Computed values

Crystal & Space group & Theory & Result \\
\hline
TiMnPtGa & F-43m & DFT-r2SCAN & minimum manganese–gallium bond distance d_min 2.67 angstrom; minimum titanium–manganese bond distance d_min 2.67 angstrom; minimum titanium–platinum bond distance d_min 2.67 angstrom \\
Ba11Sr4 & P42/mnm & DFT-r2SCAN & shortest Ba–Ba bond length 4.02 angstrom; shortest Sr–Sr bond length 4.15 angstrom; minimum barium–strontium bond distance d_min 4.30 angstrom \\
Cu2MoO5 & C2/m & DFT-r2SCAN & minimum molybdenum–oxygen bond distance d_min 1.74 angstrom; minimum copper–oxygen bond distance d_min 1.89 angstrom \\
SrPdPtO6 & P312 & DFT-r2SCAN & minimum platinum–oxygen bond distance d_min 1.96 angstrom; minimum palladium–oxygen bond distance d_min 1.98 angstrom; minimum strontium–oxygen bond distance d_min 2.52 angstrom \\